We ran LDA on Y$_6$InBiO$_2$ (Fm$\bar{3}$m, No. 225) and found that its near-Fermi-level density of states (DOS, window half-width ≈ 0.2 eV) is 0.854 states/eV per atom.
When GaAl$_2$N$_3$ (Imm2, No. 44) is calculated with GGA-PBEsol (remark: without LO-TO splitting), the maximum zone-center phonon frequency (no LO-TO splitting) is 712 cm-1.